Calculations on ordered Ba₀.₅Sr₀.₅TiO₃ (I4mm) with PBEsol+U (remark: doubtful: it includes the strain energy of another functional's geometry) yield a formation energy referenced to the P4mm phases of BaTiO₃ and SrTiO₃ of 7.532 meV atom⁻¹.